First-principles data

| Formula | Symmetry | Theory | Result |
|---|---|---|---|
| CaMnAl11 | C2/m, #12 | r²SCAN | elastic constant (C46) -5.0 GPa |
| PtI2Cl2 | Cmmm | r2SCAN+rVV10 | mean Bader basin volume (Pt) 17.2 Å³; mean Bader basin volume (I) 33.4 Å³; mean Bader basin volume (Cl) 27.5 Å³ |